| Compound | Symmetry | Functional | Mean onsite force constant of the tungsten atoms [N/m] | Mean onsite force constant of the molybdenum atoms [N/m] | Mean onsite force constant of the sulfur atoms [N/m] |
|---|---|---|---|---|---|
| ordered W0.75Mo0.25S2 | P-6m2 | r2SCAN+rVV10 | 447 | 423 | 224 |